Simulation summary

Compound & Symmetry & System & Method & Remark & Result & measured \\
\hline
In$_5$AlN$_6$ & P31m & - & r2SCAN+D3(BJ)-ATM & - & calculated direct gap E$_g$,dir 0.634 eV & - \\
ordered SrHf$_{0.5}$Zr$_{0.5}$O$_3$ & I4/m & - & RPBE & doubtful: it includes the strain energy of another functional's geometry & formation enthalpy -3.10 eV/atom & - \\
HgZnSSe & P3m1 & +0.8% biaxial strain in the (0001) plane & PBEsol+D3(BJ) & - & calculated energy band gap 0.00 eV & - \\
rock-salt InN & Fm-3m & started as rocksalt & PBE & - & mass density 8.198 g/cm³; avg. NN distance r$_{NN}$ 2.354 Å; a-axis lattice constant 4.708 Å; minimum distance from In to any other atom 2.354 Å & InN (hexagonal, P63mc): density = 6.89 g/cm³ \\
V$_2$CSi & R$\bar{3}$m & - & PET-OMat-S (machine-learned potential) & - & volume 11.6 Å³ per atom & - \\
Zn4HgS5 & I-4m2 & - & LDA & - & Debye temperature from elastic constants 285.6 K & - \\
MgCd3Se4 & Amm2 & -3% uniaxial strain along [100] & revPBE & - & calculated direct gap E$_g$,dir 0.852 eV & - \\
Na$_2$AlBZrO$_6$ & R3m & - & PBE0@PBE & - & calculated energy band gap 5.38 eV & - \\